Simulation summary

Crystal, Space group, Case, Method, Result
monoclinic Au₂P₃, C2/m, "arsenic replacing phosphorus (AsP) (3-fold site), with 8.33% arsenic", DFT (r2SCAN), lattice constant a 5.899 Å; lattice constant b 14.49 Å; lattice constant c 4.770 Å; mean distance from the doped site to its 3 nearest neighbours 2.368 Å; change in volume per atom 1.204 %
hexagonal Zn₃Cu, P6₃/mmc, -, DFT (PBE), lattice constant a 5.444 Å; lattice constant c 4.267 Å; density 7.875 g/cm³; mean distance to the nearest neighbour 2.634 Å; shortest distance between two atoms 2.634 Å